Simulation summary

Compound, Space group, Theory, Remark, Result
Cu3Nb2S8, "P-3m1, trigonal", HSE06+D3(BJ), -, net magnetic moment μ 0.23 μB per atom
V3Ga3Al2, "Pmmm, orthorhombic", PET-OMAD-S (machine-learned potential), -, volume 13.9 Å^3/atom
Rb2K2AuBr2Cl, P2/m, GGA-PBEsol, -, volume 36.5 Å^3/atom
YIn2BiTe4, P2/m, r²SCAN, -, bulk modulus B 31 GPa
MoPt2Se6, "C2/m, monoclinic", rev-vdW-DF2, -, formation energy from the elements -0.29 eV per atom
Ba4Pt, "Pm-3m, cubic", r²SCAN, -, Poisson's ratio (Hill) 0.259; polycrystalline P-wave velocity 2.554 km s⁻¹; aggregate shear-wave velocity V_S 1.457 km s⁻¹; Debye temperature Θ_D from the average sound velocity 129.3 K
CsNa2Sb, "Fm-3m, cubic", MACE-MPA-0 (machine-learned potential), -, volume 33.0 Å^3/atom
Li7Ag2, P-31m, GGA-PBEsol, without LO-TO splitting, highest-frequency Γ mode without LO–TO splitting 383 cm^-1